First-principles data

According to r²SCAN, an O atom (bonded to 1 In, 1 Ga and 1 Zn; 3.91 Å from the defect) at an O vacancy holding two H (charge 0; as two H on metals; the missing O was bonded to 1 In, 1 Ga and 2 Zn; nearest metals Zn at 1.7 Å, Ga at 1.9 Å, Zn at 2.3 Å, In at 2.4 Å and Zn at 3.5 Å) in amorphous phase of In-Ga-Zn-O with 1:3:2 cation stoichiometry (remark: such values missed their lab check; a learned potential made the glass) has a quadrupole coupling C_Q of ¹⁷O of 5.24 MHz and a field-gradient asymmetry η of 0.50.
At the r²SCAN molecular dynamics level, the recoil ejection of F from the surface of α-quartz SiO2(0001) with 9.7 geminal silanols per nm², then modified (added HF: 0.7 per nm²) (T = 0 K, cell area A = 1.44 nm², E_recoil = 10.22 eV, outward and ⊥ surface, F bound to 1 surface Si, height −2.44 Å relative to the topmost atom, single trajectory) shows a kinetic energy of the F along the normal (at 57.2 fs) of 1.59 eV and a kinetic energy of the F along the normal (at 70.7 fs) of 1.38 eV.
According to detailed balance with unit sticking on r²SCAN+rVV10//rev-vdW-DF2, CpH adsorbed on Ni/Si-terminated NiSi(010) (axes b < a < c) (remark: the same calculation in rev-vdW-DF2 missed its lab check on binding energies) has a log10 of the desorption rate constant in s⁻¹ (200 °C) of -9.6, a log10 of the desorption rate constant in s⁻¹ (300 °C) of -4.6 and a log10 of the desorption rate constant in s⁻¹ (400 °C) of -1.2.
At the r²SCAN-D4//ωB97X-D3(BJ) level, the bimolecular gas-phase insertion step SiCl₂ + WOF₄ → WO(SiCl₂F)F₃ (remark: the same calculation in ωB97M-V missed its lab check on activation energies) shows an activation enthalpy at 298 K (from separated reactants, singlet path) of -26.3 kJ/mol.
According to r²SCAN+rVV10 on rescaled r²SCAN geometries, P at an interstitial site (Pᵢ) in AlNi [Pm3̄m] (another low-energy site, P with 4 Ni and 2 Al neighbors, 1.41 Å from the nearest ideal Ni lattice position) (remark: not checked against measurements) has a relative energy (above r2SCAN's most stable site, which has P next to 4 Ni and 4 Al; without zero-point energy) of 0.00 eV.
At the r²SCAN+rVV10 + SOC level, isolated Cl adatom on an unsupported 1T-HfSe₂ monolayer (remark: a shallow level, mostly set by the cell's size; depends on the cell's size; one charge is never the lowest in HSE06 (negative U); such values missed their lab check) shows a transition level above valence band (0/-1) of 0.17 eV, a transition level below conduction band (0/-1) of 0.61 eV and a transition level relative to the vacuum level (0/-1) of -5.54 eV.
At the optB88-vdW//r²SCAN+rVV10 level, MoCl5 adsorbed on a full inhibitor layer of acetylacetone (enol) (bound by Hacac → C5H7O2* + ½ H2; 3.4 per nm²) on TiN (100), bare (1.78 nm² supercell) (remark: not checked against measurements; the adsorbed precursor is ionized, so this holds only at about one per cell) shows a molecular adsorption energy (negative if bound) of -2.14 eV.
According to r²SCAN-D4//ωB97X-D3(BJ), the gas-phase dissociative electron attachment e⁻ + AlCl2(dmp) → AlCl2 + dmp⁻ (dmp: 3-dimethylaminopropyl) (remark: not checked against measurements) has a thermochemical threshold energy at 0 K of 4.57 eV.
According to r²SCAN, Al at the Σ11 (332)[1-10] symmetric tilt grain boundary in bcc Mo (substituting for Mo 1.9 Å from the boundary plane, one solute atom per 0.93 nm²) (remark: this method missed its lab check) has a segregation energy from a substitutional site in bulk Mo (negative if bound) of -0.01 eV.
At the ωB97M-V//r²SCAN+rVV10 level, the reaction SiH2(g) → SiH2* (addition to dangling bonds; the Si atom bridges the two sites) at two neighbouring atoms of a step's edge (bare C and bare C) on H-covered 4H-SiC(0001) with bilayer steps, apart from the reacting sites (2.62 nm² surface cell) (remark: r2SCAN+rVV10 missed its lab check on barriers; a lower path may exist; a spin crossing wasn't calculated) shows an activation barrier (from the adsorbed state) of 0.13 eV and a reverse barrier of 0.60 eV.
At the PBEsol on HSE06 geometries level, the N–N complex (N_O–N_O) in monoclinic HfO₂ (charge -1, spin 1/2, on the O site with 4 Hf at a mean 2.20 Å and the O site with 4 Hf at a mean 2.20 Å, about Ci symmetry, nucleus: O with 4 Hf at 2.14 to 2.26 Å, 2.78 Å from the atom with the most spin, mean of 2 alike) (remark: this charge is never the stable one) shows an isotropic ¹⁷O hyperfine coupling a of -3.29 MHz, an axial ¹⁷O hyperfine coupling b (A∥ = a + 2b) of -3.14 MHz and a net spin on the atom (in its Voronoi cell) of 0.020 electrons.
According to RPBE + dilute-defect thermodynamics, the Ta self-interstitial (Taᵢ) in SiTa₂ [I4/mcm] (with one silicon atom dislodged from its original site) (remark: not checked against measurements) has an effective formation energy at low temperature (stoichiometric crystal) of 7.15 eV.
At the transition-state theory on ωB97M-V//PBE0-D3(BJ) level, the gas-phase reaction GaMe2(nPr) → GaHMe2 + propene (remark: not checked against measurements) shows a log10 of the high-pressure rate constant in s⁻¹ (200 °C) of -3.2, a log10 of the high-pressure rate constant in s⁻¹ (300 °C) of -0.4 and a log10 of the high-pressure rate constant in s⁻¹ (400 °C) of 1.6.
According to PBEsol on HSE06 geometries, Cu on Ga's site in wurtzite GaN [P63mc] (charge +1, spin 3/2, about C3v symmetry, nucleus: Ga with 4 N at 1.94 to 1.96 Å, 6.37 Å from the atom with the most spin, mean of 6 alike) (remark: the sign means little, as η is near 1) has a quadrupole coupling eQVzz/h of ⁶⁹Ga of 1.97 MHz.
At the RPBE//rev-vdW-DF2 level, the reaction [CoCl2]2(g) → 2 CoCl2(s) (remark: this method missed its lab check, putting depositions too far uphill) shows an electronic reaction energy of -0.48 eV, a reaction free energy with each gas at 1 bar (200 °C) of 0.75 eV, a reaction free energy with each gas at 1 bar (300 °C) of 1.00 eV and a reaction free energy with each gas at 1 bar (400 °C) of 1.24 eV.
According to HSE06, the vacancy–H complex (V_Mg–Hᵢ) in periclase (MgO) (charge 0, spin 1/2, about C4v symmetry, nucleus: O with 6 Mg at 2.08 to 2.15 Å, 2.94 Å from the atom with the most spin, mean of 4 alike) (remark: HSE06, which gave the structure, may spread the hole too far) has a principal ¹⁷O hyperfine value (smallest in size) of 2.84 MHz, a principal ¹⁷O hyperfine value (middle in size) of 2.86 MHz, a principal ¹⁷O hyperfine value (largest in size) of -12.2 MHz and a core-polarization part of the isotropic ¹⁷O hyperfine coupling of 4.03 MHz.
According to scalar-relativistic r²SCAN, an isolated Pb⁰–Bi⁰ atom pair (lowest-lying state found, taken as positive with the positive pole at Bi) has a dipole moment (1 Å apart) of -0.07 D, a dipole moment (1.1 Å apart) of 0.21 D, a dipole moment (1.2 Å apart) of 0.32 D, a dipole moment (1.3 Å apart) of 0.29 D, a dipole moment (1.4 Å apart) of 0.21 D and a dipole moment (1.5 Å apart) of 0.11 D.
At the LAK on r²SCAN geometries level, a Ga atom (bonded to 4 O; 3.30 Å from the defect) at an O vacancy holding one H (charge +1; as H on metal; the missing O was bonded to 2 In and 2 Zn; nearest metals Zn at 2.0 Å, Zn at 2.0 Å, In at 2.1 Å, Zn at 3.2 Å and Ga at 3.3 Å) in amorphous InGaZnO4 (cooled at 270 K/ps) (remark: such values missed their lab check; a learned potential made the glass; includes a lasting rearrangement of the glass) shows a quadrupole coupling C_Q of ⁷¹Ga of -14.3 MHz.
At the ωB97M-V//ωB97X-D3(BJ) level, the gas-phase conversion of SiHCl₃ to SiCl₃I via protonolysis by HI with release of H₂ shows a Eckart tunneling factor at the highest transition state (100 °C) of 1.8, a Eckart tunneling factor at the highest transition state (200 °C) of 1.4, a Eckart tunneling factor at the highest transition state (300 °C) of 1.3 and a Eckart tunneling factor at the highest transition state (400 °C) of 1.2.
At the r²SCAN-D4//ωB97X-D3(BJ) level, gaseous GaF3(SMe2) (name: (dimethyl sulfide)trifluorogallium) (remark: not checked against measurements) shows a vertical ionization energy of 10.59 eV, an adiabatic ionization energy (the cation is in loosely held pieces) of 9.46 eV, an adiabatic electron affinity (the anion is in loosely held pieces) of 1.25 eV and an anion vertical detachment energy (the anion is in loosely held pieces) of 4.56 eV.
According to HSE06, the B–vacancy complex (B_La–V_La) in hexagonal La₂O₃ [P3̄m1] (most stable configuration on the diffusion path) (remark: a rival form or path lies close; not checked against measurements) has a relaxation volume (charge -3, Fermi level at the valence band top) of 11.7 Å³ and a relaxation volume (charge -3, Fermi level at the conduction band bottom) of 9.2 Å³.
At the r²SCAN level, an In atom (bonded to 6 O and 1 H; to 6 O without the defect; 2.23 Å from the defect) at interstitial H (charge -1; as H on metal; nearest metals Zn at 1.9 Å, In at 2.0 Å, In at 2.2 Å, Zn at 3.2 Å and Ga at 3.3 Å) in amorphous phase of In-Ga-Zn-O with 5:1:6 cation stoichiometry (remark: not checked against measurements; a learned potential made the glass; usually not the lowest form at this charge; without the cell's charged background, about 0.2 eV higher per unit of positive charge; with the core hole its sign may differ) shows an initial-state In 1s binding-energy shift (relative to its element's mean in the defect-free film) of 0.45 eV and an initial-state In 1s binding-energy shift (relative to the same atom without the defect) of -0.08 eV.
According to HSE06, a N-on-Al antisite (N_Al) in wurtzite AlN [P6₃mc] (charge +1, spin 1/2, about Cs symmetry, nucleus: N with 3 N at 1.44 to 1.45 Å, part of the defect and with the most spin) has an isotropic ¹⁴N hyperfine coupling a of 98.7 MHz, an axial ¹⁴N hyperfine coupling b (A∥ = a + 2b) of 34.5 MHz, a quadrupole coupling eQVzz/h of ¹⁴N of -4.60 MHz, a field-gradient asymmetry η of 0.02, a net spin on the atom (in its Voronoi cell) of 0.544 electrons and a net s spin on the atom (in its PAW sphere) of 0.039 electrons.
At the RPBE level, the jump of one solute In atom into a neighboring Ru vacancy in Ru [P63/mmc] (2.7 Å jump with fractional vector 1, 1, 0) (remark: not checked against measurements) shows an energy barrier of 0.86 eV.
According to HSE06 + transition-state theory with r²SCAN prefactors, interstitial H in amorphous Ga-Zn oxide (Ga:Zn = 1:5) (150-atom sample no. 4) (remark: a learned potential made the glass; the activation energy is too high, to judge by measurements) has a log10 of the defect's diffusivity in cm²/s (at 100 °C, Fermi level at the conduction band minimum, with trapping at charge -1) of -15.5, a log10 of the defect's diffusivity in cm²/s (at 200 °C, Fermi level at the conduction band minimum, with trapping at charge -1) of -12.6, a log10 of the defect's diffusivity in cm²/s (at 300 °C, Fermi level at the conduction band minimum, with trapping at charge -1) of -10.6 and a log10 of the defect's diffusivity in cm²/s (at 400 °C, Fermi level at the conduction band minimum, with trapping at charge -1) of -9.3.
At the GGA-PBEsol level, Mo3 adsorbed on single-layer 1T-HfS₂ (lowest-energy structure found, unreacted with the surface) (remark: the same calculation in r2SCAN+rVV10 missed its lab check; rests on an intact structure that is metastable against reacting with the surface) shows a binding energy per atom against isolated adatoms (positive if bound) of -0.07 eV, an energy to detach one atom as an isolated adatom of 0.69 eV, an energy per atom relative to the bulk metal of 2.56 eV and a binding energy per atom against free atoms (positive if bound) of 4.56 eV.
At the ωB97M-V/SMD//B3LYP-D4 level, Zr–N bond cleavage in Zr(OH)₃-NH₂ (a cluster model of an oxidized zirconium nitride surface) by OH⁻ in aqueous solution (3 more waters included explicitly, 1 mol dm⁻³ etchant, proceeds by hydrolysis) (remark: this method missed its lab check; includes the metal's uptake of water; the metal may hold too few waters) shows an electronic energy of the reactant complex relative to the separated reactants of -189.4 kJ/mol, an electronic energy of the transition state relative to the separated reactants (Zr-N breaks) of -155.6 kJ/mol and an electronic energy of the product complex relative to the separated reactants of -177.4 kJ/mol.
At the LAK on r²SCAN geometries level, an O atom (bonded to 4 In; 2.66 Å from the defect) at an O vacancy (charge +2; the missing O was bonded to 3 In; nearest metals In at 2.2 Å, In at 2.3 Å, In at 2.3 Å, In at 3.6 Å and In at 3.6 Å) in amorphous In-Ga oxide (In:Ga = 3:1) (remark: such values missed their lab check; a learned potential made the glass; the sign means little, as η is near 1) shows a quadrupole coupling C_Q of ¹⁷O of 2.54 MHz.
According to ωB97M-V//PBE0-D3(BJ), gaseous Cu(acac)2 (acac: acetylacetonato) has a ground-state spin multiplicity of 2.
At the r²SCAN+rVV10 level, the reaction O-[C3H9Si]* + MoCl5 → O-MoCl4* + [C3H9Si]Cl at a full inhibitor layer of (dimethylamino)trimethylsilane (bound by SiMe3(NMe2) + H* → SiC3H9* + C2H7N; 3.0 per nm²) on hydroxylated monoclinic ZrO2(-111), with 4.5 bridging OH per nm² (1.33 nm² cell) (remark: not checked against measurements; a surface atom is drawn up, over an unknown barrier; other bonds change too) shows a reaction energy (from the separated reactants to the adsorbed products) of -1.44 eV and a reaction energy (from the separated reactants to the separated products) of -1.17 eV.
According to r²SCAN+rVV10, cleavage on the (10-10) plane of BN [P63/mmc] (layered hexagonal structure, cut between atomic planes 1.44 Å apart, with B and N outermost on both sides) has a traction (at a rigid opening of 0.15 Å) of 66.6 GPa, a traction (at a rigid opening of 0.3 Å) of 91.7 GPa, a traction (at a rigid opening of 0.45 Å) of 97.0 GPa, a traction (at a rigid opening of 0.6 Å) of 93.0 GPa, a traction (at a rigid opening of 0.8 Å) of 82.0 GPa and a traction (at a rigid opening of 1.05 Å) of 66.0 GPa.
At the r²SCAN + T-matrix level, Rh at a substitutional site (Rh_Si) in Si-I (defect charge of +1) (remark: not checked against measurements) shows a resonant phonon-scattering frequency of 2.7 THz.